{"formula": "monoclinic PdTeSe4", "sg": "#10", "xc": "hybrid DFT (HSE06)", "remark": "doubtful: the cell and its end members may not have kept one structure", "energy of mixing from PdTe5 and PdSe5 in the P2/m structure [meV/atom]": -23.96}